Simulation summary

HfTiGe2C4 (space group P3m1); PBEsol+DMFT; highest long-lived on-site d-electron moment in the paramagnetic (PM) phase 0.033 μ_B; largest instantaneous d-shell moment m_inst 1.451 μ_B
Y2RuSi (space group P4/mmm); PBEsol+DMFT; highest long-lived on-site d-electron moment in the paramagnetic (PM) phase 0.098 μ_B; largest instantaneous d-shell moment m_inst 1.473 μ_B; effective mass enhancement 1.104
CrS (chromium monosulfide) (space group P63/mmc); PBEsol+DMFT (remark: not the ground state); highest long-lived on-site d-electron moment in the paramagnetic (PM) phase 2.858 μ_B; largest instantaneous d-shell moment m_inst 3.223 μ_B
VHf2CN2 (space group Cm); PBEsol+DMFT; highest long-lived on-site d-electron moment in the paramagnetic (PM) phase 0.377 μ_B; largest instantaneous d-shell moment m_inst 1.736 μ_B; effective mass enhancement 1.231
InRh2Sc (space group Fm-3m); PBEsol+DMFT; highest long-lived on-site d-electron moment in the paramagnetic (PM) phase 0.045 μ_B; largest instantaneous d-shell moment m_inst 1.163 μ_B; effective mass enhancement 1.052
MoTa3 (space group Cmcm); PBEsol+DMFT; highest long-lived on-site d-electron moment in the paramagnetic (PM) phase 0.103 μ_B; largest instantaneous d-shell moment m_inst 1.734 μ_B; effective mass enhancement 1.021
Ga2NiSe4 (space group I-42m); PBEsol+DMFT; highest long-lived on-site d-electron moment in the paramagnetic (PM) phase 0.561 μ_B; largest instantaneous d-shell moment m_inst 1.079 μ_B; effective mass enhancement 1.708
Co4NiTa (space group F-43m); PBEsol+DMFT; highest long-lived on-site d-electron moment in the paramagnetic (PM) phase 0.475 μ_B; largest instantaneous d-shell moment m_inst 1.507 μ_B; effective mass enhancement 1.828
AuPtRhY (space group Pmmm); PBEsol+DMFT; highest long-lived on-site d-electron moment in the paramagnetic (PM) phase 0.144 μ_B; largest instantaneous d-shell moment m_inst 1.175 μ_B; effective mass enhancement 1.137
CoFe2Ge (space group P4/mmm), +0.5% biaxial strain in the (100) plane; PBEsol+DMFT; highest long-lived on-site d-electron moment in the paramagnetic (PM) phase 2.010 μ_B; largest instantaneous d-shell moment m_inst 2.430 μ_B
Ga2CuIr2FeTi2 (space group P-4m2); PBEsol+DMFT; highest long-lived on-site d-electron moment in the paramagnetic (PM) phase 0.678 μ_B; largest instantaneous d-shell moment m_inst 1.818 μ_B; effective mass enhancement 1.519
Mo2Si (space group I4/mcm); PBEsol+DMFT; highest long-lived on-site d-electron moment in the paramagnetic (PM) phase 0.107 μ_B; largest instantaneous d-shell moment m_inst 1.763 μ_B; effective mass enhancement 1.117